Simulation summary

1. Bi2 Co1 Te4, two-dimensional crystal: LDA (VWN) net moment 0.14 μB per atom
2. Pt1 S4 V1 (space group C2/m, no. 12): PBE+D3(BJ) net moment 0.19 μB per atom
3. Co1 F4 Li1 (space group P2_1/c, no. 14), uniaxial strain ε = -2% along [100]: DFT-r2SCAN (remark: not the ground state) net moment 0.67 μB per atom
4. Co (space group Fm-3m): DFT-PBEsol net moment 1.64 μB per atom [measured: saturation moment per atom = 1.7 μB (fcc, approximate value)]
5. Cs4MgCo3F12 (space group Im-3m): PBE+U net moment 0.45 μB per atom
6. O8 Sn3 V1 (space group P2, no. 3): PBE+U net moment 0.08 μB per atom
7. EuCo9Sn2 (space group I41/amd): PBE+U net moment 0.37 μB per atom
8. monoclinic MnSb2S4 (space group C2/m, no. 12), (001) biaxial strain, ε = +1.5%: DFT (LDA) net moment 0.71 μB per atom
9. Fe5Co2Pd2Ni (space group Amm2), +1% uniaxial strain along [100]: DFT-PBEsol net moment 1.86 μB per atom
10. Mn2 Pb1 Sb1 (space group P-6m2, no. 187), (0001) biaxial strain, ε = -1%: MS2 net moment 1.70 μB per atom
11. Cl6 Mo1 Rb2 (space group Fm-3m, no. 225): WC net moment 0.22 μB per atom
12. B2 Cr1 Fe1 (space group Pmc2_1, no. 26): RPBE net moment 0.60 μB per atom
13. Hf2 O8 Ti1 V1 (space group C222, no. 21): DFT-PBEsol net moment 0.08 μB per atom
14. C1 Fe2 S1 (space group Pmc2_1, no. 26): DFT-PBEsol net moment 0.16 μB per atom
15. Al6 Eu1 Ru4 Y1 (space group P6/mmm, no. 191), under +0.75% shear between [1-100] and [0001]: DFT-PBEsol net moment 0.60 μB per atom
16. Ca2 Cu1 Fe1 O4 (space group P4/mmm, no. 123), (001) biaxial strain, ε = +3.6%: DFT-HSE06 net moment 0.55 μB per atom
17. CsCr2O6 (space group Fd-3m): optB86b-vdW net moment 0.11 μB per atom
18. Fe3 Li3 O8 Pd1 (space group R-3m, no. 166), (0001) biaxial strain, ε = +1.6%: DFT-r2SCAN net moment 1.00 μB per atom
19. LiFe6SnGe3 (space group R3m), -1.6% biaxial strain in the (0001) plane: DFT-PBE net moment 1.03 μB per atom
20. Co3 Ge2 Hf3 Si1 (space group P-62m, no. 189): DFT-PBEsol (remark: doubtful) net moment 0.04 μB per atom
21. In2MnSnTe4 (space group I-42m), -1.6% biaxial strain in the (001) plane: DFT-PBE net moment 0.00 μB per atom
22. Ag1 Co1 O2 (space group P4/mmm, no. 123), at 16 gigapascals: DFT-PBE (remark: not the ground state) net moment 0.75 μB per atom
23. BaMnSb2 (space group I4/mmm), +1.5% uniaxial strain along [110], other dimensions held: DFT-PBEsol net moment 0.00 μB per atom
24. Co6 Pd1 Pt1 (space group P4/mmm, no. 123): DFT-PBEsol net moment 1.38 μB per atom